vdW-DF2 predicts that Re2Ta9Si16 (space group C2) (pair arrangement: intermediate) (remark: doubtful: it includes the strain energy of another functional's geometry) has a defect–defect interaction energy (negative if attractive) of -0.897 eV.
HSE06 gives Cd substituting for Cu in BaCuBi (space group P-6m2) (1 in 8) a substitution energy E_sub of 0.34 eV.